Compound; System; Theory; Remark; (-1/+1) transition level below the conduction band [eV]; Energy of the conduction band minimum relative to the (+1/-1) transition level, after any downhill hop at each charge [eV]
H_O in low-density a-InGaZnO4 (5.53 g/cm³); average over sites; HSE06 (relaxed in HSE06); "a learned potential made the glass; not checked against measurements; the RPA puts such levels lower in energy; some of its traps are shallow in r2SCAN, and may ionise in a larger cell"; -0.44; -0.56